DFT results

Task: estimate the PBEsol+SOC result for Rb3AgBr2 [I4/mmm].
Answer: calculated direct band gap 1.807 eV

Q: What does GGA-PBEsol give for Rh2MoW [P4/mmm]?
A: The stiffness matrix element C13 is 206.0 GPa, the stiffness matrix element C33 is 518.3 GPa, the stiffness matrix element C44 is 206.2 GPa, the isotropic Poisson ratio (VRH) is 0.271, the isotropic aggregate VP is 6.168 km s⁻¹ and the vt (polycrystal) is 3.456 km s⁻¹.

Q: What does vdW-DF-cx give for NiAs-type TiS?
A: The density of states N(E) averaged over approximately EF ± 0.2 eV is 0.589 states/eV per atom and the mean Fermi speed is 2.715 10⁵ m/s.

Task: estimate the HSE result for Zr2CuAs3 [P-4m2].
Answer: average volume per atom 18.3 Å³ per atom

Q: What does GGA-PBEsol give for Ga2AgW [P4/mmm] (remark: doubtful: the cell is unstable against strain in DFT)?
A: The stiffness matrix element C11 is 230.8 GPa, the stiffness matrix element C12 is 81.03 GPa, the stiffness matrix element C13 is 140.2 GPa, the stiffness matrix element C33 is 263.9 GPa and the stiffness matrix element C44 is 61.20 GPa.

Task: estimate the HSE result for NiYB2 [Amm2] (+2.25% axial strain in the [100] direction).
Answer: density of states N(E) averaged over approximately EF ± 0.2 eV 0.332 states/eV per atom, mean Fermi speed 4.104 10⁵ m/s, ΔE vs. the undeformed cell 3.849 meV per atom and uniaxial tensile stress (negative in compression) 3.949 GPa

Q: What does GGA-PBEsol give for HfZr3Pt8 [Immm]?
A: The bulk elastic modulus is 209 GPa.

Q: What does PET-OMAD-S (machine-learned potential) give for B4AsSb3 [I-42m]?
A: The Tr(κL)/3 at 300 K is 108.5 W m-1 K-1, the lattice contribution to the thermal conductivity normal to the c axis at 300 K is 113.0 W m-1 K-1, the lattice thermal conductivity κL along c at 300 K is 99.56 W m-1 K-1 and the directionally averaged lattice thermal conductivity at 300 K without isotope scattering is 125.3 W m-1 K-1.

Task: estimate the optPBE-vdW result for GaInCu2 [P4/mmm] (remark: without LO-TO splitting).
Answer: ω_max(Γ) 151 cm⁻¹

Task: estimate the r²SCAN result for Co3NbSi4 [R3] (remark: without LO-TO splitting).
Answer: ω_max(Γ) 438 cm⁻¹

Q: What does GGA-PBEsol give for PbRbBr3 [Pnma]?
A: The ε∞ (isotropic average) is 4.140 and the n_avg (long-wavelength limit, mean over directions) is 2.035.

Task: estimate the GGA-PBEsol result for SrSiO3 [P212121].
Answer: elastic Debye temperature θD 415.4 K

Q: What does r²SCAN give for NiMn3N [P-4m2]?
A: The magnetic moment is 0.00 μB per atom.

Q: What does LDA give for InZnZr2 [Pmmm]?
A: The formation enthalpy is -0.35 eV per atom.

Q: What does LDA give for Na2LiRhH6 [P-3m1]?
A: The ε∞ (isotropic average) is 3.422, the n_avg (long-wavelength limit, mean over directions) is 1.850 and the birefringence (ne − no) is 0.014.

Task: estimate the optB86b-vdW result for W2Si [I4/mcm] (remark: doubtful: it includes the strain energy of another functional's geometry).
Answer: formation enthalpy -0.11 eV per atom